{"formula": "SiH₂I₂* → SiH₂I* + I* on Co-precovered Co/Si-terminated CoSi(100) (20.5 Co/nm²)", "case": "slab cell with a surface area of 1.17 nm²", "xc": "rev-vdW-DF2", "remark": "further bonds break past the saddle", "breaking Si-I bond distance at the TS [Å]": 2.68, "transition-state imaginary-mode wavenumber with immobile slab atoms, sign dropped [cm-1]": 122, "q_Bader(ads) at the TS [e]": -0.01, "ZPE difference between transition state and initial state [eV]": -0.04}
{"formula": "surface reaction SiH₂I₂* → SiH₂I* + I* on NiSi (111), Ni/Si-terminated, carrying 1.9 EtCp per nm² beforehand", "case": "slab cell with a surface area of 1.54 nm²", "xc": "rev-vdW-DF2", "breaking Si-I bond distance at the TS [Å]": 2.85, "transition-state imaginary-mode wavenumber with immobile slab atoms, sign dropped [cm-1]": 16, "q_Bader(ads) at the TS [e]": -0.34, "ZPE difference between transition state and initial state [eV]": 0.01}